TiGa3O6 in R3, no. 146 by DFT (PBEsol) -> density 5.855 g/cm³, mean distance to the nearest neighbour 1.943 Å, lattice constant a 5.055 Å, lattice constant c 13.57 Å, mean distance from Ga to its 6 nearest neighbours 2.022 Å